According to DD-r²SCAN, Zn on B's site in c-BN (in its lowest form at each charge) (remark: not checked against measurements) has an E(0/-) - E_VBM of 1.18 eV, a d(ET − EV)/dp, 0/-1 level of 2 meV/GPa and a pressure dependence of the (0/-1) level depth below EC, d(EC − ET)/dP of 1 meV/GPa.

At the HSE06 hybrid DFT level, N on O's site in amorphous In-Ga-Zn oxide (In:Ga:Zn = 1:1:2) (mean over 3 sites with 1 In + 1 Ga + 2 Zn around the replaced O) (remark: a learned potential made the glass; not checked against measurements, and a related check on crystals missed) shows an E(+/-) - E_VBM of 1.22 eV.

At the r²SCAN+rVV10 level, titanium atom replacing molybdenum next to a missing selenium atom in a free-standing 2H-MoSe2 monolayer (remark: such values missed their lab check) shows an E(-/2-) - E_VBM of 1.55 eV, an E_CBM - E(-/2-) of 0.02 eV and a defect level ε(-1/-2) with respect to the vacuum level of -4.03 eV.

At the r²SCAN+rVV10 level, a cross-layer V_S–V_S divacancy in free-standing monolayer 1T-PtS2 (remark: an unsure charge correction; such values missed their lab check) shows an E(2+/+) - E_VBM of -0.63 eV, an E_CBM - E(2+/+) of 2.69 eV and a defect level ε(+2/+1) with respect to the vacuum level of -7.31 eV.

According to r2SCAN meta-GGA, an Au-for-Si substitution (Au_Si) in quartz (SiO2) (P3221, no. 154) (net spin 0 μB at charge -1 and 1 μB at charge -2) (remark: this method missed its lab check) has an E(-/2-) - E_VBM of 4.96 eV and an E_CBM - E(-/2-) of 1.65 eV.

At the DD-RSH-CAM level, a La-for-Zr substitution (La_Zr) in ordered Hf0.5Zr0.5O2 (P-1, no. 2) (an ordered alloy) (remark: less sure for a partly filled d or f shell; this method missed its lab check) shows an E(+/-) - E_VBM of 1.59 eV and an E_CBM - E(+/-) of 4.93 eV.

At the HSE06 hybrid DFT level, Cu adatom on free-standing monolayer 2H-MoTe2 (remark: the same atoms are lower as another defect; such values missed their lab check) shows an E(+/0) - E_VBM of 0.90 eV, an E_CBM - E(+/0) of 0.67 eV, a defect level ε(+1/0) with respect to the vacuum level of -4.31 eV, an E(0/-) - E_VBM of 1.43 eV, an E_CBM - E(0/-) of 0.14 eV and a defect level ε(0/-1) with respect to the vacuum level of -3.79 eV.

At the r²SCAN with HSE06 band edges level, interstitial B in zinc-blende AlP (F-43m) (remark: a lower state may be missing) shows an E(2+/+) - E_VBM of 0.68 eV, an E_CBM - E(2+/+) of 1.60 eV, an E(+/0) - E_VBM of 1.71 eV, an E_CBM - E(+/0) of 0.57 eV, an E(0/-) - E_VBM of 2.16 eV and an E_CBM - E(0/-) of 0.12 eV.

At the DD-RSH-CAM level, a Cl-for-As substitution (Cl_As) in zinc-blende AlAs shows an E(2+/0) - E_VBM of 1.52 eV and an E_CBM - E(2+/0) of 0.71 eV.

At the G₀W₀@r²SCAN + r²SCAN relaxation energies level, Fe at an interstitial site (Fe_i) in ordered Sc0.125Al0.875N (Cm, no. 8) (an ordered alloy) (remark: a lower state may be missing; less sure for a partly filled d or f shell; an unsure finite-size correction; the host's gap may be too narrow; not converged with the cell's size; not checked against measurements) shows an E(3+/2+) - E_VBM of 1.12 eV.

According to DD-r²SCAN, the vacancy–Mg complex (V_N–Mg_Si) in beta-Si3N4 (P63/m, no. 176) (in its lowest form at each charge) (remark: not checked against measurements) has an E(-/2-) - E_VBM of 4.95 eV, a d(ET − EV)/dp, -1/-2 level of 25 meV/GPa and a pressure dependence of the (-1/-2) level depth below EC, d(EC − ET)/dP of -11 meV/GPa.

According to DD-RSH-CAM, an Y-for-Be substitution (Y_Be) in α-BeO (remark: the host's gap may be too wide; this method missed its lab check) has an E(0/-) - E_VBM of 9.69 eV, an E_CBM - E(0/-) of 1.98 eV, an E(-/2-) - E_VBM of 10.02 eV, an E_CBM - E(-/2-) of 1.66 eV, an E(2-/3-) - E_VBM of 10.28 eV and an E_CBM - E(2-/3-) of 1.39 eV.